wurtzite aluminum antimonide; GW (G0W0 from PBE); calculated smallest direct gap: 1.581 eV [lab value: AlSb (cubic): smallest direct gap 2.3 eV (4.2 K, at the Γ point)]